C38H52N2O2 (P-1) / r2SCAN+D4 / hole mass (harmonic mean over directions): 2.872 m_e
Hf2B3C (Imm2), -1% uniaxial strain along [010] / DFT-PBEsol / density of states within about 0.2 eV of the Fermi level: 0.281 states/eV per atom / energy relative to the unstrained cell: 0.862 meV/atom / uniaxial stress, positive in tension: -2.913 GPa